Calculated properties

Within r²SCAN, DyN₂Zr₃ (P2/m) (remark: 4f moments left out) is found to have a net spin moment of 0.00 μB/atom. Within r²SCAN, LaMoN$_{3}$ (P4mm, No. 99) is found to have a net spin moment of 0.00 μB/atom.